Calculated properties

Cu (space group Fm-3m, cubic), ordered alloy with Ca substituting for 1 of 16 Cu atoms, neutral Cu15Ca cell, space group Im-3m by DFT-r2SCAN (remark: good to about 1 Å³) -> (V_alloy − V_host) per Ca atom 15.3 Å3